Simulation summary

Formula	Symmetry	Case	Method	Remark	Result
CH2CH adsorbed on Rh(111)	-	-	r2SCAN+rVV10//rev-vdW-DF2	the same calculation in rev-vdW-DF2 missed its lab check; the slab's lower magnetic state isn't used	formation energy (against CH4(g) and H2(g)) 1.58 eV
Al(N(CH3)2)2 adsorbed on Al-terminated γ-TiAl(110)	-	-	RPBE//rev-vdW-DF2	the same calculation in rev-vdW-DF2 missed its lab check	formation energy (against Al(s), CH4(g), NH3(g) and H2(g)) 3.02 eV
CF$_{3}$⁺ + In + 2e⁻ fragmentation channel of gas-phase In(CF$_{3}$) under electron ionization	-	-	ωB97M-V//ωB97X-D3(BJ)	not checked against measurements	thermochemical threshold energy at 0 K 11.42 eV
*SiHF → *SiH + *F over Ir(211)	-	-	rev-vdW-DF2	not checked against measurements	reaction energy (each species adsorbed separately) -0.05 eV
WS$_{2}$/MoS$_{2}$/MoS$_{2}$ heterotrilayer (top to bottom) with stacking order AbA CaC AbA	-	site letters run upward, cations lowercase and anions uppercase, layers constrained to equal in-plane lattice constants	rev-vdW-DF2 with spin-orbit coupling	not checked against measurements	share of the conduction band minimum on layer 2 from the bottom 61 %; share of the conduction band minimum on layer 3 from the bottom 12 %
amorphous In-Ga-O with In:Ga = 1:2	-	O atom (bonded to 2 In and 1 Ga; 2.79 Å from the defect) at an O vacancy holding one H (charge -1; as H on metal; the missing O was bonded to 4 In; nearest metals In at 2.0 Å, In at 2.1 Å, In at 2.2 Å, In at 2.8 Å and Ga at 3.3 Å)	r2SCAN	such values missed their lab check; a learned potential made the glass; metals trap two of the electrons, and in HSE06 such forms are almost never as stable as charge +1	quadrupole coupling C_Q of ¹⁷O 4.63 MHz; field-gradient asymmetry η 0.80
one silver atom on an unsupported 1T-phase SnS$_{2}$ monolayer with one sulfur vacancy on the upper side	-	as adsorbed, incident from above	r2SCAN+rVV10	-	Bader charge of Ag 0.01 e; Hirshfeld moment of Ag 0.04 μB; net spin moment 1 μB; shortest Ag-Sn distance 2.80 Å
Si dangling bond with two C back-bonds and one N back-bond near the nitridated SiO$_{2}$/4H-SiC(11$\bar{2}$0) interface	-	0.6 Å into the 4H-SiC from interface 1, total charge +1, reaction: Si-H + H on an anion → bare Si + H2	r2SCAN	one path at one site in one model; only H's modes are counted; the same calculation in HSE06 missed its lab check	zero-point correction to the forward barrier (with hydrogen) -0.173 eV; zero-point correction to the forward barrier (with deuterium) -0.122 eV; zero-point correction to the reverse barrier (with hydrogen) 0.008 eV; zero-point correction to the reverse barrier (with deuterium) 0.006 eV; zero-point correction to the reaction energy (with hydrogen) -0.181 eV; zero-point correction to the reaction energy (with deuterium) -0.128 eV
amorphous Zr$_{2}$Al$_{2}$O$_{7}$ with one added Li atom	-	charge 0 e, most stable site in each amorphous cell, cell-averaged	r2SCAN+rVV10 on r2SCAN geometries	not checked against measurements; a learned potential made the glass; charge or spin leaves the guest in some cells	solution energy (against bulk Li) -0.91 eV; solution energy (against a free Li atom) -2.53 eV
gas-phase dissociation HfH(NMe2)⁺ → Hf(NMe2)⁺ + H	-	-	ωB97M-V//ωB97X-D3(BJ)	not checked against measurements	dissociation energy at 0 K 2.45 eV
a-In–Ga–Zn–O with cation ratio In:Ga:Zn = 3:1:1	-	O atom (neighbours Ga at 1.88 Å (which has 4 O), Zn at 2.17 Å (4 O), In at 2.20 Å (6 O), In at 2.23 Å (5 O); 2.69 Å from the defect) at an O vacancy (charge +2; the missing O was bonded to 3 In and 1 Ga; nearest metals Ga at 2.1 Å, In at 2.5 Å, In at 2.5 Å, In at 2.7 Å and In at 3.3 Å)	r2SCAN with a full core hole	such values missed their lab check; a learned potential made the glass	shift of the onset of the O K-edge absorption (relative to the same atom without the defect) -0.43 eV; shift of the centroid of the O K-edge absorption (relative to the same atom without the defect) -0.06 eV
Br/β-Mo$_{2}$N(001) (atomic adlayer, Mo/N-terminated substrate)	-	cell cross-section 1.08 nm^2	RPBE//rev-vdW-DF2	not checked against measurements	mean formation energy per adsorbate (0.9 per nm², against Br2(g)) -2.17 eV; mean formation energy per adsorbate (1.9 per nm², against Br2(g)) -2.17 eV; mean formation energy per adsorbate (3.7 per nm², against Br2(g)) -2.12 eV; mean formation energy per adsorbate (5.6 per nm², against Br2(g)) -2.08 eV; mean formation energy per adsorbate (6.5 per nm², against Br2(g)) -1.88 eV; mean formation energy per adsorbate (7.4 per nm², against Br2(g)) -1.67 eV
InGaZnO$_{4}$ in a low-density amorphous state at 5.24 g/cm³	-	In atom (bonded to 5 O; to 4 O without the defect; 2.88 Å from the defect) at interstitial H (charge -1; as a hydroxyl; nearest metals Ga at 2.6 Å, In at 2.7 Å, In at 2.7 Å, In at 2.9 Å and Zn at 3.0 Å)	r2SCAN	not checked against measurements; a learned potential made the glass; metals trap two of the electrons, and in HSE06 such forms are almost never as stable as charge +1; includes a lasting rearrangement of the glass; without the cell's charged background, about 0.2 eV higher per unit of positive charge; with the core hole its sign may differ	initial-state In 1s binding-energy shift (relative to its element's mean in the defect-free film) 0.40 eV; initial-state In 1s binding-energy shift (relative to the same atom without the defect) 0.05 eV
wurtzite BeO	P63mc	B on Be's site, with the pure elements as reservoirs	r2SCAN with HSE06 band edges	not checked against measurements	formation energy with Fermi level in mid gap 2.45 eV; most stable charge with Fermi level in mid gap 1 e
bare RuAl(110) surface	-	C atom (in C4H11NSi; bonded to 3 H and C; C-C 1.52 Å) of reacted SiH3(NEt2) (split into C4H11NSi (on Al and Ru) and 2 × H (on Ru)), coverage = 1.00/nm2	r2SCAN on r2SCAN+rVV10 geometries	other products may be lower; the hole is probably overscreened in this small cell; a charge-transfer final state, so the main line may lie higher	Bader charge of C (with the core hole, counting its charge) -1.09 e; adsorbate's gain of Bader electrons with the core hole (which overstates the charge transfer) 0.56
a-In–Ga–Zn–O with cation ratio In:Ga:Zn = 1:4:1	-	O atom (bonded to 1 In and 2 Ga; 2.59 Å from the defect) at an O vacancy holding one H (charge +1; as H on metal; the missing O was bonded to 3 Ga; nearest metals Ga at 1.8 Å, Ga at 2.3 Å, Ga at 2.8 Å, Ga at 3.0 Å and Ga at 3.1 Å)	r2SCAN	not checked against measurements; a learned potential made the glass; without the cell's charged background, about 0.2 eV higher per unit of positive charge; with the core hole its sign may differ	initial-state O 1s binding-energy shift (relative to its element's mean in the defect-free film) -0.20 eV; initial-state O 1s binding-energy shift (relative to the same atom without the defect) -0.01 eV